Simulation summary

monoclinic BiSb3Te6 [Pm, #6], two-dimensional structure, number of layers: 1; rev-vdW-DF2; heat of formation -0.1 eV/atom
Pb3SnSe4 [P4/mmm]; SCAN (remark: doubtful: it includes the strain energy of another functional's geometry); heat of formation -0.5 eV/atom
monoclinic LaBrI2 [P21/m, #11]; r2SCAN+D4 (remark: doubtful: it includes the strain energy of another functional's geometry); heat of formation -2.2 eV/atom
TaPdTe5 [Cmcm]; HSE06+D3(BJ) (remark: doubtful: it includes the strain energy of another functional's geometry); heat of formation -0.4 eV/atom
CdHgZn2Se4 [Pm]; PET-MAD-S 1.6 (machine-learned potential); heat of formation -0.7 eV/atom
orthorhombic Bi2SrBa3S [Immm, #71]; LDA; heat of formation -1.3 eV/atom
monoclinic In2PdSr2 [C2/m, #12]; PBEsol; heat of formation -0.5 eV/atom
orthorhombic In2V3Ti [Amm2, #38]; PET-OMat-S (machine-learned potential); heat of formation 0.0 eV/atom
Zr6Sn2Ge [P-62m]; r2SCAN; heat of formation -0.7 eV/atom
KRbPt2F12 [R-3m]; r2SCAN; heat of formation -1.9 eV/atom
Hf2ZrSSe3Te2 [Cm]; optB88-vdW (remark: doubtful: it includes the strain energy of another functional's geometry); heat of formation -1.3 eV/atom
orthorhombic AlY3N [Cmcm, #63]; r2SCAN+SOC (remark: doubtful: it includes the strain energy of another functional's geometry); heat of formation -1.0 eV/atom
monoclinic PtNbS2Se2 [Pm, #6], two-dimensional structure, number of layers: 1; r2SCAN+D3(BJ); heat of formation -0.6 eV/atom
monoclinic Mo2SSeTe2 [C2/m, #12]; r2SCAN (remark: doubtful: it includes the strain energy of another functional's geometry); heat of formation -0.5 eV/atom
La2AgAs2O [C2/m]; HSE06; heat of formation -1.8 eV/atom
tetragonal CuZr4Sc [P4/mmm, #123]; LDA (remark: doubtful: it includes the strain energy of another functional's geometry); heat of formation 0.0 eV/atom